α-AlF$_{3}$(01$\bar{1}$2) plus one AlF$_{3}$ unit, reaction AlH* + F* + H2(g) → AlH2* + HF(g) at the added Al atom (originally bonded to 5 F), 1.92 nm² cell by rev-vdW-DF2//r2SCAN+rVV10 (remark: not checked against measurements; a state may be metastable) → reaction energy for uptake of the ligand 2.13 eV
(10$\bar{1}$4) NiCl$_{2}$ surface, reaction Ni(N2H4)* + N2H4(g) → Ni(N2H4)2* at a top Ni atom (originally bonded to 5 Cl), 1.44 nm² cell by rev-vdW-DF2//r2SCAN+rVV10 (remark: not checked against measurements) → reaction energy for uptake of the ligand -1.54 eV
α-Al$_{2}$O$_{3}$(0001) slab with a fluorinated surface holding 10.2 F per nm², reaction AlCl2* + F* + HCl(g) → AlCl3* + HF(g) at a top Al atom (originally bonded to 3 F and 3 O), in a rebuilt form of the surface, 1.37 nm² cell by r2SCAN+rVV10 (remark: not checked against measurements; a state may be metastable; the starting site has a lower form; the surface has many rebuilt forms, and lower ones may exist) → reaction energy for uptake of the ligand 0.62 eV
F-covered monoclinic HfO$_{2}$($\bar{1}$11), 18.3 F atoms/nm², reaction Hf(OCH3)3* + F* + CH3OH(g) → Hf(OCH3)4* + HF(g) at a top Hf atom (originally bonded to already come out onto the surface, 6.3 Å from its site, and has 6 F), in a rebuilt form of the surface, 1.31 nm² cell by rev-vdW-DF2//r2SCAN+rVV10 (remark: not checked against measurements; includes a rearrangement of the surface; the surface has many rebuilt forms, and lower ones may exist; the surface is metastable, as it has a lower form) → reaction energy for uptake of the ligand 0.23 eV
clean ($\bar{1}$11)-oriented slab of monoclinic HfO$_{2}$, reaction Hf* + CH3OH(g) → Hf(OCH3)* + H* (on O) at a top Hf atom (originally bonded to 6 O), 1.31 nm² cell by rev-vdW-DF2//r2SCAN+rVV10 (remark: not checked against measurements) → reaction energy for uptake of the ligand -1.60 eV
clean β-Ga$_{2}$O$_{3}$(010) surface, reaction Ga* + Hacnac(g) → Ga(acnac)* + H* (on O) (acnac = 4-iminopent-2-en-2-olate) at a top Ga atom (originally bonded to 3 O), 1.37 nm² cell by r2SCAN+rVV10 (remark: not checked against measurements; the surface is metastable, as it has a lower form) → reaction energy for uptake of the ligand -3.33 eV
fluorinated bixbyite In2O3(111), with 3.4 F per nm², reaction In(HCOO)* + F* + HCOOH(g) → In(HCOO)2* + HF(g) at a top In atom (originally bonded to 3 O and 3 F), 1.78 nm² cell by RPBE//r2SCAN+rVV10 (remark: not checked against measurements; a state may be metastable) → reaction energy for uptake of the ligand 0.56 eV
β-ZrF$_{4}$(100) decorated with a single ZrF$_{4}$ unit, reaction Zr* + F* + C2H6(g) → Zr(C2H5)* + HF(g) at the added Zr atom (originally bonded to 6 F), 1.54 nm² cell by rev-vdW-DF2//r2SCAN+rVV10 (remark: not checked against measurements) → reaction energy for uptake of the ligand 2.07 eV
β-ZrF4(100) with one added ZrF4 unit, reaction ZrCl* + F* + SiCl4(g) → ZrCl2* + SiFCl3(g) at the added Zr atom (originally bonded to 6 F), 1.54 nm² cell by HSE06-D3(BJ)//r2SCAN+rVV10 (remark: not checked against measurements) → reaction energy for uptake of the ligand -0.24 eV
fluorinated wurtzite ZnO (10$\bar{1}$0) surface with an F coverage of 11.9 nm⁻², reaction Zn* + F* + Al(CH3)3(g) → Zn(CH3)* + AlF(CH3)2(g) at a top Zn atom (originally bonded to 4 F and 1 O), 1.34 nm² cell by r2SCAN+rVV10 (remark: not checked against measurements; the surface is metastable, as it has a lower form) → reaction energy for uptake of the ligand -0.71 eV
(110) ZnF$_{2}$ surface, reaction Zn(HCOO)* + F* + HCOOH(g) → Zn(HCOO)2* + HF(g) at a top Zn atom (originally bonded to 5 F), 1.65 nm² cell by HSE06-D3(BJ)//r2SCAN+rVV10 (remark: not checked against measurements; a state may be metastable) → reaction energy for uptake of the ligand -0.06 eV
adsorbate-free hexagonal La$_{2}$O$_{3}$(0001) surface, reaction La(acac)2* + Hacac(g) → La(acac)3* + H* (on O) at a top La atom (originally bonded to 6 O), 1.20 nm² cell by RPBE//r2SCAN+rVV10 (remark: not checked against measurements; a state may be metastable; crowded by its periodic images) → reaction energy for uptake of the ligand -0.35 eV
(100) HfF$_{4}$ surface, reaction Hf* + pyridine(g) → Hf(py)* (py = pyridine) at a top Hf atom (originally bonded to 6 F), 1.52 nm² cell by r2SCAN+rVV10 (remark: not checked against measurements) → reaction energy for uptake of the ligand -1.93 eV
(01$\bar{1}$2) GaF$_{3}$ at the fivefold site, reaction Ga* + F* + SiI4(g) → GaI* + SiFI3(g) at a top Ga atom (originally bonded to 5 F), 2.01 nm² cell by ωB97M-V//r2SCAN+rVV10 (remark: not checked against measurements; a state may be metastable) → reaction energy for uptake of the ligand -0.94 eV
bare anatase TiO2(101), reaction Ti(HCOO)* + HCOOH(g) → Ti(HCOO)2* + H* (on O) at a top Ti atom (originally bonded to 5 O), 1.55 nm² cell by rev-vdW-DF2//r2SCAN+rVV10 (remark: not checked against measurements; a state may be metastable) → reaction energy for uptake of the ligand -0.78 eV
(01$\bar{1}$2) InF$_{3}$ surface, reaction In(NMe2)2* + F* + HNMe2(g) → In(NMe2)3* + HF(g) at a top In atom (originally bonded to 6 F), 1.17 nm² cell by ωB97M-V//r2SCAN+rVV10 (remark: not checked against measurements; a state may be metastable) → reaction energy for uptake of the ligand 0.87 eV